Relaxed structures from a DFT study of P on C's site next to vanadium (V, which isn't a vacancy) on Si's site in SiC (P63mc); 4H polytype

They can include metastable forms, forms that only their symmetry keeps from distorting, and reference structures, such as a clean host or a free molecule. Many lattices were held, and may come from another functional. Learned potentials proposed many of the starting structures, and made any amorphous part.

A supercell with the defect (47 C, 1 P, 47 Si and 1 V atoms, net moment 2 μB), relaxed in r2SCAN:
96
Lattice="9.2337 5.3311 0 -9.2337 5.3311 0 0 5.3311 10.0772" pbc="T T T"
P -1.537 2.667 1.676
C 1.592 2.666 1.886
C -6.153 5.328 1.886
C 3.075 5.328 1.885
C 6.13 5.285 1.893
C -3.104 5.379 1.893
C 0.026 5.38 1.893
C -4.615 7.995 1.89
C -1.539 8.002 1.891
C 1.537 7.996 1.891
C 4.565 7.997 1.887
C 0.026 10.616 1.893
Si -4.621 4.443 2.521
Si 1.544 4.444 2.521
Si 4.596 4.419 2.521
Si -6.126 7.1 2.518
Si -3.084 7.14 2.529
Si 0.007 7.14 2.53
Si 3.05 7.1 2.518
Si 1.561 9.75 2.521
Si -1.538 9.767 2.532
Si 0.162 1.687 2.561
Si -1.538 4.627 2.564
Si 5.997 7.018 2.56
C 1.543 4.438 4.41
C -1.538 4.465 4.429
C -6.152 7.101 4.409
C -3.073 7.116 4.431
C -0.002 7.117 4.431
C 3.077 7.1 4.408
C 6.137 7.101 4.424
C -4.621 9.768 4.414
C -1.537 9.771 4.433
C 1.546 9.769 4.414
C 4.616 9.769 4.41
C 0.022 12.432 4.424
Si -3.092 5.335 5.042
Si 0.015 5.335 5.042
Si 3.078 5.329 5.041
Si -7.681 7.998 5.046
Si -4.625 7.994 5.037
Si 1.549 7.994 5.037
Si 4.605 7.998 5.046
Si 7.696 7.999 5.015
Si -3.084 10.661 5.042
Si 0.008 10.66 5.042
Si 3.079 10.66 5.041
Si -1.538 7.999 5.084
C 0.02 5.319 6.908
C -4.639 7.99 6.908
C 1.561 7.99 6.907
C 4.613 7.997 6.922
C 6.136 10.649 6.908
C -6.155 10.662 6.927
C -3.083 10.682 6.909
C 0.005 10.683 6.908
C 3.077 10.662 6.927
C -1.539 13.329 6.909
C 1.542 13.33 6.924
C -1.539 7.997 7.015
Si -1.54 6.136 7.54
Si -3.152 8.928 7.543
Si 0.074 8.929 7.543
Si -1.54 11.554 7.55
Si 1.54 6.222 7.557
Si -6.165 8.889 7.562
Si 3.086 8.888 7.561
Si 6.15 8.877 7.554
Si -4.624 11.56 7.559
Si 1.544 11.561 7.559
Si 4.615 11.553 7.557
Si 0.004 14.209 7.554
C -1.539 6.011 9.376
C 6.144 8.857 9.448
C -3.256 8.991 9.379
C 0.18 8.993 9.378
C -1.539 11.55 9.448
C 0.01 14.19 9.449
C 1.532 6.225 9.452
V -1.539 7.996 9.48
C -6.185 8.892 9.453
C 3.107 8.892 9.452
C -4.636 11.575 9.451
C 1.558 11.578 9.451
C 4.622 11.555 9.452
Si -4.645 8.009 10.068
Si 1.568 8.009 10.067
Si 4.617 7.998 10.073
Si 6.151 10.631 10.069
Si -6.159 10.665 10.069
Si -3.101 10.685 10.069
Si 0.024 10.687 10.069
Si 3.082 10.665 10.067
Si -1.539 13.326 10.069
Si 1.538 13.329 10.073
Si 0.005 15.962 10.069

A supercell with the defect (47 C, 1 P, 47 Si and 1 V atoms, net moment 2 μB), relaxed in HSE06:
96
Lattice="9.2337 5.3311 0 -9.2337 5.3311 0 0 5.3311 10.0772" pbc="T T T"
P -1.537 2.666 1.685
C 1.592 2.666 1.886
C -6.153 5.328 1.886
C 3.075 5.328 1.885
C 6.13 5.283 1.893
C -3.104 5.379 1.893
C 0.027 5.381 1.893
C -4.615 7.995 1.891
C -1.539 8.002 1.891
C 1.537 7.996 1.891
C 4.564 7.997 1.886
C 0.026 10.615 1.893
Si -4.621 4.443 2.521
Si 1.544 4.443 2.521
Si 4.596 4.418 2.521
Si -6.125 7.1 2.518
Si -3.084 7.14 2.53
Si 0.007 7.141 2.53
Si 3.049 7.1 2.517
Si 1.561 9.749 2.521
Si -1.538 9.766 2.533
Si 0.166 1.684 2.562
Si -1.538 4.631 2.565
Si 5.993 7.016 2.561
C 1.543 4.438 4.41
C -1.538 4.466 4.43
C -6.152 7.1 4.408
C -3.073 7.116 4.432
C -0.003 7.117 4.432
C 3.077 7.1 4.408
C 6.137 7.101 4.424
C -4.621 9.768 4.414
C -1.537 9.771 4.433
C 1.546 9.768 4.414
C 4.615 9.769 4.41
C 0.022 12.432 4.425
Si -3.092 5.335 5.041
Si 0.016 5.335 5.041
Si 3.078 5.329 5.041
Si -7.681 7.998 5.046
Si -4.625 7.994 5.036
Si 1.549 7.994 5.036
Si 4.605 7.997 5.046
Si 7.696 7.999 5.014
Si -3.084 10.66 5.041
Si 0.009 10.66 5.041
Si 3.079 10.66 5.041
Si -1.538 7.999 5.086
C 0.02 5.318 6.908
C -4.64 7.99 6.907
C 1.562 7.99 6.907
C 4.613 7.998 6.923
C 6.135 10.649 6.908
C -6.155 10.662 6.927
C -3.083 10.683 6.908
C 0.006 10.684 6.908
C 3.077 10.662 6.927
C -1.539 13.33 6.909
C 1.542 13.33 6.924
C -1.539 7.997 7.019
Si -1.54 6.134 7.539
Si -3.154 8.929 7.542
Si 0.076 8.93 7.542
Si -1.539 11.554 7.55
Si 1.54 6.222 7.557
Si -6.165 8.889 7.562
Si 3.086 8.889 7.562
Si 6.151 8.877 7.554
Si -4.624 11.56 7.56
Si 1.545 11.561 7.56
Si 4.614 11.553 7.557
Si 0.003 14.209 7.555
C -1.539 6.011 9.374
C 6.144 8.857 9.449
C -3.258 8.992 9.377
C 0.181 8.994 9.376
C -1.539 11.55 9.448
C 0.01 14.189 9.449
C 1.532 6.225 9.452
V -1.539 7.997 9.48
C -6.186 8.893 9.453
C 3.108 8.892 9.452
C -4.636 11.576 9.451
C 1.558 11.578 9.452
C 4.622 11.555 9.452
Si -4.646 8.01 10.066
Si 1.569 8.01 10.066
Si 4.617 7.998 10.073
Si 6.151 10.63 10.067
Si -6.159 10.665 10.068
Si -3.102 10.685 10.067
Si 0.025 10.687 10.067
Si 3.082 10.665 10.067
Si -1.539 13.326 10.068
Si 1.538 13.33 10.073
Si 0.004 15.961 10.067

A supercell with the defect (47 C, 1 P, 47 Si and 1 V atoms, net moment 2 μB), relaxed in PBEsol:
96
Lattice="9.2337 5.3311 0 -9.2337 5.3311 0 0 5.3311 10.0772" pbc="T T T"
P -1.537 2.668 1.624
C 1.591 2.667 1.888
C -6.153 5.329 1.887
C 3.075 5.328 1.886
C 6.132 5.285 1.895
C -3.104 5.378 1.894
C 0.027 5.38 1.895
C -4.616 7.996 1.891
C -1.539 8.002 1.891
C 1.537 7.996 1.892
C 4.565 7.998 1.888
C 0.024 10.616 1.895
Si -4.62 4.443 2.521
Si 1.544 4.444 2.521
Si 4.596 4.42 2.523
Si -6.126 7.1 2.52
Si -3.083 7.141 2.531
Si 0.006 7.141 2.532
Si 3.05 7.099 2.519
Si -1.538 9.767 2.533
Si 1.561 9.751 2.523
Si 0.155 1.691 2.558
Si -1.538 4.62 2.56
Si 6.004 7.022 2.557
C 1.544 4.438 4.41
C -1.537 4.461 4.428
C -6.152 7.101 4.41
C -3.072 7.116 4.432
C -0.003 7.116 4.432
C 3.078 7.1 4.409
C 6.141 7.103 4.422
C -4.62 9.769 4.415
C -1.537 9.77 4.433
C 1.546 9.769 4.415
C 4.615 9.769 4.41
C 0.019 12.434 4.423
Si -3.092 5.334 5.04
Si 0.015 5.334 5.04
Si 3.078 5.329 5.043
Si -7.682 7.998 5.046
Si -4.624 7.993 5.037
Si 1.549 7.994 5.037
Si 4.606 7.998 5.046
Si 7.696 7.999 5.016
Si -3.083 10.661 5.04
Si 0.008 10.661 5.041
Si 3.079 10.66 5.043
Si -1.538 7.999 5.087
C 0.02 5.319 6.909
C -4.639 7.988 6.909
C 1.561 7.989 6.909
C 4.613 7.997 6.924
C 6.135 10.649 6.908
C -6.155 10.662 6.929
C -3.082 10.683 6.909
C 0.004 10.684 6.909
C 3.077 10.662 6.929
C -1.539 13.33 6.91
C 1.542 13.33 6.925
C -1.538 7.997 7.015
Si -1.541 6.138 7.539
Si -3.15 8.927 7.541
Si 0.072 8.928 7.542
Si 1.539 6.222 7.559
Si -6.164 8.889 7.563
Si 3.084 8.888 7.563
Si 6.151 8.878 7.555
Si -4.623 11.559 7.56
Si -1.54 11.554 7.552
Si 1.543 11.56 7.56
Si 4.615 11.552 7.559
Si 0.003 14.21 7.556
C -1.539 6.022 9.38
V -1.539 7.996 9.435
C 6.144 8.861 9.449
C -3.245 8.985 9.385
C 0.169 8.987 9.384
C -1.539 11.553 9.45
C 0.009 14.193 9.45
C 1.534 6.223 9.454
C -6.181 8.891 9.454
C 3.103 8.89 9.453
C -4.633 11.572 9.452
C 1.556 11.576 9.452
C 4.62 11.554 9.453
Si 1.565 8.005 10.072
Si 4.617 7.997 10.075
Si 6.148 10.634 10.073
Si -6.156 10.664 10.07
Si -3.096 10.686 10.073
Si 0.02 10.688 10.073
Si 3.079 10.663 10.068
Si -1.539 13.329 10.07
Si 1.538 13.33 10.075
Si 4.59 13.336 10.072
Si 0.007 15.966 10.074

A supercell with the defect (47 C, 1 P, 47 Si and 1 V atoms, net moment 2 μB), relaxed in RPBE:
96
Lattice="9.2337 5.3311 0 -9.2337 5.3311 0 0 5.3311 10.0772" pbc="T T T"
P -1.537 2.667 1.648
C 1.591 2.667 1.887
C -6.153 5.328 1.886
C 3.075 5.328 1.885
C 6.132 5.284 1.894
C -3.105 5.378 1.894
C 0.027 5.38 1.894
C -4.616 7.996 1.891
C -1.539 8.002 1.891
C 1.537 7.996 1.892
C 4.565 7.998 1.887
C 0.024 10.616 1.894
Si -4.621 4.443 2.521
Si 1.544 4.443 2.521
Si 4.596 4.42 2.523
Si -6.126 7.099 2.519
Si -3.083 7.14 2.531
Si 0.006 7.141 2.531
Si 3.05 7.099 2.519
Si -1.538 9.767 2.533
Si 1.562 9.751 2.523
Si 0.159 1.689 2.56
Si -1.538 4.623 2.563
Si 6.001 7.02 2.559
C 1.544 4.438 4.409
C -1.537 4.462 4.429
C -6.152 7.1 4.409
C -3.072 7.116 4.431
C -0.003 7.117 4.431
C 3.078 7.1 4.408
C 6.14 7.103 4.423
C -4.621 9.769 4.415
C -1.537 9.77 4.432
C 1.546 9.769 4.415
C 4.615 9.769 4.409
C 0.02 12.433 4.424
Si -3.092 5.334 5.04
Si 0.016 5.335 5.04
Si 3.078 5.329 5.042
Si -7.682 7.998 5.046
Si -4.625 7.993 5.036
Si 1.549 7.994 5.036
Si 4.606 7.998 5.046
Si 7.696 7.999 5.015
Si -3.083 10.661 5.04
Si 0.008 10.661 5.04
Si 3.079 10.66 5.043
Si -1.538 7.999 5.086
C 0.021 5.319 6.908
C -4.639 7.988 6.908
C 1.561 7.989 6.908
C 4.613 7.997 6.923
C 6.134 10.649 6.908
C -6.155 10.662 6.929
C -3.082 10.684 6.908
C 0.004 10.685 6.908
C 3.077 10.662 6.929
C -1.539 13.33 6.91
C 1.542 13.33 6.925
C -1.539 7.997 7.013
Si -1.54 6.137 7.538
Si -3.151 8.927 7.54
Si 0.073 8.929 7.541
Si 1.539 6.222 7.559
Si -6.164 8.889 7.563
Si 3.085 8.888 7.562
Si 6.151 8.877 7.555
Si -4.623 11.559 7.56
Si -1.54 11.554 7.552
Si 1.544 11.56 7.56
Si 4.615 11.552 7.559
Si 0.003 14.209 7.555
C -1.539 6.013 9.379
C 6.144 8.859 9.449
C -3.253 8.989 9.383
C 0.177 8.992 9.382
C -1.539 11.551 9.449
C 0.009 14.191 9.449
C 1.533 6.224 9.453
V -1.539 7.996 9.452
C -6.183 8.892 9.454
C 3.105 8.891 9.452
C -4.635 11.574 9.451
C 1.557 11.577 9.452
C 4.621 11.555 9.453
Si 1.567 8.006 10.07
Si 4.617 7.998 10.074
Si 6.148 10.632 10.072
Si -6.157 10.665 10.069
Si -3.098 10.687 10.072
Si 0.022 10.689 10.072
Si 3.081 10.664 10.068
Si -1.539 13.328 10.069
Si 1.538 13.33 10.075
Si 4.589 13.337 10.071
Si 0.007 15.964 10.073
